Computed values

* Ca2MgNi2 (Immm): PBEsol N(E) within ~0.2 eV of EF 0.489 states/eV per atom, GH 27.24 GPa, Young's modulus E in the Hill approximation 69.65 GPa, ν_VRH 0.278, vL (polycrystal) 4.941 km/s, vt (polycrystal) 2.738 km/s
* Y-Pd-Ag compound Y₂PdAg (#123), biaxially strained by -2% in the (110) plane: LDA strain energy 7.313 meV/atom, direction-averaged in-plane stress σip (positive for tension) -2.824 GPa
* Li2 Mg1 Pb1 S1 Se3 (#1): HSE06 V/N 25.4 A^3/atom
* full-Heusler CrCo₂Al: optB88-vdW total magnetic moment per atom 0.75 μB/atom; vs experimental value: saturation moment per atom 0.325 μB (approximate value, sample possibly site-disordered)